Computed values

Task: estimate the r²SCAN+rVV10 result for the cubic BP(110)/cubic SrN2O6(110) interface.
Answer: work of separation per unit area 0.679 J m⁻², shortest interfacial contact distance 1.52 angstrom and dipole-induced potential shift at the interface 1.01 eV

Task: estimate the r²SCAN+rVV10 result for the hexagonal Tb(0001)/B1 TbTe(100) interface.
Answer: work of separation per unit area 1.65 J m⁻², shortest interfacial contact distance 3.13 angstrom and ΔΦ (Tb relative to TbTe) 0.0712 eV

Task: estimate the r²SCAN+rVV10 result for the MgCu2-type NdPt2(110)/cubic ZnS(110) interface (remark: this method failed a lab check: work of separation).
Answer: work of separation per unit area 1.52 J m⁻²

Task: estimate the r²SCAN+rVV10 result for Fm-3m ScS(100) on Fm-3m MgS(100), fit 2 (remark: this method failed a lab check: work of separation).
Answer: work of separation per unit area 0.396 J m⁻²

Task: estimate the r²SCAN+rVV10 with HSE06 band edges result for the TaSe2/single-layer WS2 junction (remark: this method failed a lab check: a barrier's change between two contacts, against spectra).
Answer: Schottky barrier Φn 1.67 eV and Schottky barrier Φp 0.400 eV

Q: What does r²SCAN+rVV10 give for the face-centered cubic Pb(111)/orthorhombic AlGaN2(010) [wurtzite (10-10)] interface?
A: The shortest interfacial contact distance is 2.46 angstrom and the dipole-induced potential shift at the interface is -0.792 eV.

Task: estimate the r²SCAN+rVV10 with HSE06 band edges result for F-43m GaSb(110) on Immm Rb2PtS2(011), fit 2.
Answer: barrier height for holes going from GaSb to Rb2PtS2 -0.0138 eV and barrier height for electrons going from Rb2PtS2 to GaSb -1.81 eV

Q: What does DFT (r2SCAN) give for Ba2O6SrW (C2/m, No. 12)?
A: The G-modulus is 38 GPa and the modulus of elasticity in tension is 102 GPa.

Task: estimate the r²SCAN+rVV10 with HSE06 band edges result for Pm-3m KMgF3(100) on P-3m1 Ba3MgNb2O9(01-11).
Answer: barrier height for holes going from KMgF3 to Ba3MgNb2O9 -3.47 eV and barrier height for electrons going from Ba3MgNb2O9 to KMgF3 2.07 eV

Task: estimate the DFT (r2SCAN) result for Al3Mg2Na3S10Zn2 (I-42d, No. 122).
Answer: magnetic moment 0.00 μ_B/atom

Task: estimate the r²SCAN+rVV10 result for bilayer PtS2 (remark: this method failed a lab check: work of separation).
Answer: separation energy per unit area 0.328 J m⁻²

Task: estimate the DFT (r2SCAN) result for MgOSc3 (Pm-3m, No. 221).
Answer: G-modulus 67.8 GPa and modulus of elasticity in tension 163 GPa